We ran HSE06 hybrid DFT on an Al dopant on a Hf site neighboring a missing O atom in baddeleyite-type hafnium oxide (charge 0, spin 1/2, on the O site with 3 Hf at a mean 2.08 Å, about C1 symmetry, nucleus: Hf with 6 O at 2.03 to 2.25 Å, 3.41 Å from the atom with the most spin) (remark: hardly checked against measurements for such a metal; the orbital term is left out, and may be large; the isotropic part lacks core polarization) and found that its principal component of A(¹⁷⁷Hf) with the smallest absolute value is 104 MHz, its intermediate-magnitude principal value of the ¹⁷⁷Hf hyperfine tensor is 110 MHz and its ¹⁷⁷Hf principal hyperfine coupling constant (largest in magnitude) is 137 MHz.